Calculations on ordered GaAs0.25P0.75 (P-43m) with LDA yield a volume of 20.6 Å³ per atom.
Calculations on ordered Sc0.75Al0.25N (C2/m) with r2SCAN yield a volume of 10.6 Å³ per atom.
With PBEsol, we obtain for Fe1 H8 Mg2 Sr1 (P-3m1) a volume of 9.3 Å³ per atom.
With PBEsol, we obtain for CuPt-ordered In2AsSb (R3m) a volume of 31.4 Å³ per atom.